Compound; Space group; Method; Transverse sound velocity vt of the polycrystalline aggregate [km/s]; Debye temperature from elastic constants [K]
UCd2P2O10; C2/m; r²SCAN; 2.662; 363.8
Ag₂CdSiS₃Te; #6; PET-OMat-S (machine-learned potential); 1.742; 199.3
Ti5Fe4Ir; P4/mmm; PBEsol; 3.216; 457.6
Cu₂HgSiSeTe₃; #9; PET-MAD-S 1.6 (machine-learned potential); 1.562; 174.5